Simulation summary

| Compound | Case | Functional | Remark | Result |
|---|---|---|---|---|
| gas-phase DEA reaction PI$_2$ + e⁻ → PI⁻ + I | - | B2GP-PLYP-D3(BJ)//ωB97X-D3(BJ) | not checked against measurements | 0 K thermochemical limit for the reaction 0.65 eV |
| pristine NiAl(110) | surface Ni atom (bonded to 6 Al and 3 Ni, and to C of the adsorbate; 0.1 Å below the adsorbate-free surface's top heavy atom) beside intact adsorbed HCHO, coverage 1.08 per nm² | RPBE ΔSCF on r2SCAN+rVV10 geometries | its lab check passed, but had no case like this | nickel 2p3/2 electron binding energy below the Fermi level after calibration against a single experimental peak 853.01 eV; Ni 2p3/2 core-level shift with respect to the substrate line 0.14 eV |
| third transition state in the aqueous cleavage of the Ge-H bond of Ge(SiH3)F2-H (a cluster model of SiGe) by HF2⁻ | 3 further explicit waters, etchant at 1 mol/L, associative path; at this point: Ge-H breaks and H transfer | B3LYP-D4/C-PCM | - | germanium–hydrogen separation along the bond to the leaving group 1.805 Å; imaginary frequency (absolute value) 688 cm-1 |
| amorphous In-Ga-Zn-O (In:Ga:Zn = 4:2:3) | Zn atom (bonded to 3 O; to 4 O without the defect; 1.86 Å from the defect) at an O vacancy (charge 0; the missing O was bonded to 1 In, 1 Ga and 1 Zn; nearest metals In at 1.4 Å, Zn at 1.9 Å, Zn at 2.7 Å, Ga at 3.1 Å and In at 3.4 Å) | r2SCAN | not checked against measurements; a learned potential made the glass; with the core hole its sign may differ | Zn 1s binding energy shift without final-state effects, relative to the Zn average in the defect-free film 0.51 eV; initial-state Zn 1s core-level shift (CLS) from the same atom's binding energy in the pristine structure 0.15 eV |
| SiO$_2$/Si(001) interface | Si dangling bond (backed by three Si, a model of the Pb1 centre) with added Cl near the interface, 0.7 Å into the Si from interface 2 | HISS | one site in one model; the site was built around H, so may be tight; a lower structure may be missing; not checked against measurements | energy released on binding a free Cl atom, with the defect in charge state 0 both before and after 3.68 eV; binding energy relative to an isolated Cl atom with the Fermi level at the Si valence band maximum (positive = bound) 3.68 eV; E$_{bind}$ (isolated Cl atom reference, E$_F$ = E$_V$ + E$_g$/2 of Si, > 0 if bound) 3.68 eV; energy gained on binding a free chlorine atom when the Fermi level lies at the conduction band minimum of silicon 3.56 eV |
| SiBr$_4$ on the Si-terminated C49-TiSi$_2$(021) surface (a < c < b) | - | optB88-vdW//rev-vdW-DF2 | the same calculation in rev-vdW-DF2 missed its lab check | adsorption energy (negative values indicate binding) -0.56 eV; reaction energy to form it from the gases HBr, SiH$_4$ and H$_2$ -3.65 eV |
| the reaction NH3* → NH2* + H* on Rh(111) precovered with 1.9 acac per nm² | 1.57 nm² cell, acac: acetylacetonate | optB88-vdW//rev-vdW-DF2 | the same calculation in rev-vdW-DF2 missed its lab check on clean surfaces' barriers; any barrier to entering the layer is left out | TS energy vs. gas-phase reactant 0.25 eV |
| amorphous SiO$_2$ (OH/Si = 1/6, modeled as Si$_{36}$O$_{75}$H$_6$) | one CH4 molecule, at one cell's lowest site, centred 3 Å from the nearest atom of the undisturbed glass, closest contact H to O 2.53 Å, at rest | r2SCAN+rVV10 | the glass is a bond-switching model | 7th highest harmonic frequency of the guest (host atoms fixed) 1320 cm-1; 8th highest harmonic frequency of the guest (host atoms fixed) 1320 cm-1; 9th highest harmonic frequency of the guest (host atoms fixed) 1310 cm-1; 10th highest harmonic frequency of the guest (host atoms fixed) 270 cm-1; 11th highest harmonic frequency of the guest (host atoms fixed) 240 cm-1; 12th highest harmonic frequency of the guest (host atoms fixed) 160 cm-1 |
| a-InGaZnO$_4$ (cooling rate 270 K/ps) | O atom (neighbours Ga at 1.80 Å (which has 4 O), In at 2.05 Å (5 O), In at 2.21 Å (5 O); 3.08 Å from the defect) at interstitial H (charge -1; as H on metal; nearest metals In at 1.8 Å, In at 2.8 Å, Zn at 3.1 Å, Ga at 3.1 Å and Zn at 3.3 Å) | r2SCAN | not checked against measurements; a learned potential made the glass; usually not the lowest form at this charge; without the cell's charged background, about 0.2 eV higher per unit of positive charge; with the core hole its sign may differ | O 1s binding energy shift without final-state effects, relative to the O average in the defect-free film -0.39 eV; initial-state O 1s core-level shift (CLS) from the same atom's binding energy in the pristine structure -0.46 eV |
| α-cristobalite SiO$_2$(101) with 4.9 F atoms per nm² | reaction Si* + F* + CH3OH(g) → Si(OCH3)* + HF(g) at a top Si atom (originally bonded to 3 O and 1 F), 1.63 nm² cell | rev-vdW-DF2//r2SCAN+rVV10 | not checked against measurements | ΔE$_{uptake}$ of the ligand 0.23 eV |
| clean Cu(111) | reaction AlHMe2 → AlHMe* + Me* (AlHMe2 = hydridodimethylaluminium), 0.88 nm² cell | r2SCAN+rVV10 | not checked against measurements | final-state energy with products adsorbed, relative to reactants at infinite separation -1.53 eV |
| polar Pca2_1 HfO$_2$(111) slab between the (0001) faces of two ruthenium electrodes shorted together | 4 cation planes thick, hcp Ru strained to fit the film, abrupt single-domain model, polarization counted from cubic fluorite, planes counted from the interface that the polarization points away from | r2SCAN+rVV10 | not checked against measurements | DOS at the Fermi level in cation layer 1 0.11 per eV per cation; DOS at the Fermi level in cation layer 2 0.0056 per eV per cation; DOS at the Fermi level in cation layer 3 0.0067 per eV per cation; DOS at the Fermi level in cation layer 4 0.13 per eV per cation |
| clean Ru(0001) | ordered monolayer of the phosphonic acid C10H6F17O3P (R-PO(OH)2 → RPO3* + H2, R = 1H,1H,2H,2H-perfluorodecyl), 2.65 molecules per nm², 1 per cell | rev-vdW-DF2 | - | number of gauche torsions along the tails, N$_g$ 0 per cell; mean number of surface anchoring bonds 3 per molecule; average O–Ru bond length (molecule–surface) 2.06 Å |
| amorphous Al2O3 with 7.2 OH per nm² | reaction [C2H3O2]* + Mo(CO)6 → [C2H3O2]Mo(CO)5* + CO at a full inhibitor layer of acetic acid (bound by AcOH + OH* → C2H3O2* + H2O; 5.4 per nm²), 1.11 nm² cell, gas at 10 Pa | transition-state theory on HSE06-D3(BJ)//r2SCAN+rVV10 | not checked against measurements; one patch of a glass that a learned potential made; the reference layer relaxed to a lower form; the slab has a lower form; with estimated vibrations | Arrhenius activation energy referenced to the adsorbed state at 250 °C 1.29 eV; base-10 logarithm of the unimolecular rate constant from the adsorbed state in s⁻¹ at 250 °C 0.6; log10 k$_r$ (reverse reaction, k$_r$ in s⁻¹) at 250 °C 7.0; base-10 logarithm of the reactive sticking coefficient, 250 °C -11.6 |
| one Sb atom on a perfect hexagonal SiO$_2$ bilayer sheet without a substrate | where it lands, in a periodic sheet of 84 atoms | r2SCAN+rVV10 | - | top filled electronic level, measured from the vacuum level on the side where the atom sits -5.74 eV; LUMO energy referenced to vacuum at the atom-bearing face -2.99 eV |
| reaction Ir(cod)(Cp)* + H* → Ir(cod)* + CpH* on Ir(111) | cod: 1,5-cyclooctadiene | RPBE//rev-vdW-DF2 | the path may rise further; only an estimate, as no saddle converged | activation energy relative to the separately adsorbed reactants 1.26 eV |